monoclinic Al₅Cu₂Ag₂Ni (#8) by r2SCAN meta-GGA → mean distance from Ag to its 10 nearest neighbours 2.691 Å
monoclinic Sn₂AgBa₂ (#12) by DFT (PBEsol) → mean distance from Ag to its 10 nearest neighbours 3.348 Å
Ti6Ag5Au3 (Amm2) by DFT (PBEsol) → mean distance from Ag to its 10 nearest neighbours 2.822 Å
orthorhombic Au₃Ag₃Ti₄ (#65) by r2SCAN meta-GGA → mean distance from Ag to its 10 nearest neighbours 2.846 Å